{"compound": "rhombohedral ordered Sn₀.₄Ge₀.₆Se₀.₄Te₀.₆", "space_group": "R3̄m", "method": "PET-OMat-S (machine-learned potential)", "softest optical mode frequency at q = 0 (negative if unstable) [cm^-1]": -96.18}
{"compound": "Sc3GaSb4Se4Te8", "space_group": "Pm", "method": "PET-OMAD-S+D3(BJ) (machine-learned potential)", "softest optical mode frequency at q = 0 (negative if unstable) [cm^-1]": 30.10}